CuTcO4 (I41cd), temperature: 300 by Boltzmann equation in PET-MAD, on a structure that the potential relaxed and DFT didn't → mean relative phonon linewidth at 300 K (BTE, machine-learning potential) 19.32 %
Sr3Mg3Mn2Pt4O18 (C2/m), temperature: 300 by Boltzmann equation in PET-OMat, on a structure that the potential relaxed and DFT didn't → mean relative phonon linewidth at 300 K (BTE, machine-learning potential) 1.24 %, off-diagonal share of the lattice thermal conductivity at 300 K in an MLIP-based BTE calculation 5.17 %, fractional four-phonon scattering rate Γ4/Γ_tot of heat-carrying phonons at 300 K from the Boltzmann transport equation (BTE) using an ML interatomic potential 5.7 %, mean free path above which phonons carry half of the heat at 300 K (Boltzmann transport, machine-learned potential) 21.2 nm
wurtzite InN, temperature: 300 by Boltzmann equation in PET-MAD, on a structure that the potential relaxed and DFT didn't → mean relative phonon linewidth at 300 K (BTE, machine-learning potential) 0.25 %, off-diagonal share of the lattice thermal conductivity at 300 K in an MLIP-based BTE calculation 0.07 %, fractional four-phonon scattering rate Γ4/Γ_tot of heat-carrying phonons at 300 K from the Boltzmann transport equation (BTE) using an ML interatomic potential 10.2 %, mean free path above which phonons carry half of the heat at 300 K (Boltzmann transport, machine-learned potential) 256.1 nm
K2MgBr4 (Fd-3m), temperature: 300 by Boltzmann equation in PET-MAD, on a structure that the potential relaxed and DFT didn't → mean relative phonon linewidth at 300 K (BTE, machine-learning potential) 4.64 %
La2Cu2O5 (P42/m), temperature: 300 by Boltzmann equation in PET-OMat, on a structure that the potential relaxed and DFT didn't → mean relative phonon linewidth at 300 K (BTE, machine-learning potential) 2.41 %, off-diagonal share of the lattice thermal conductivity at 300 K in an MLIP-based BTE calculation 9.80 %, fractional four-phonon scattering rate Γ4/Γ_tot of heat-carrying phonons at 300 K from the Boltzmann transport equation (BTE) using an ML interatomic potential 5.4 %, mean free path above which phonons carry half of the heat at 300 K (Boltzmann transport, machine-learned potential) 29.7 nm
Zn3As2 (Ia-3), temperature: 300 by Boltzmann equation in PET-MAD, on a structure that the potential relaxed and DFT didn't → mean relative phonon linewidth at 300 K (BTE, machine-learning potential) 29.94 %
ordered Ga0.5Al0.5Cl2 (Pnna), temperature: 300 by Boltzmann equation in PET-MAD, on a structure that the potential relaxed and DFT didn't → mean relative phonon linewidth at 300 K (BTE, machine-learning potential) 23.30 %
Rb2Ni2Cr3O12 (P213), temperature: 300 by Boltzmann equation in PET-OMat, on a structure that the potential relaxed and DFT didn't → mean relative phonon linewidth at 300 K (BTE, machine-learning potential) 9.56 %